Compound	System	Functional	Remark	⁶⁷Zn quadrupole coupling C_Q (eQV_zz/h) [MHz]
amorphous multicomponent oxide with In, Ga and Zn cations in a mole ratio of 4:1:1	Zn atom (bonded to 4 O at 1.96 to 2.08 Å), melt-quench model no. 3, without defects	r2SCAN with semicore states	such values missed their lab check; a learned potential made the glass; the sign means little, as η is near 1	14.2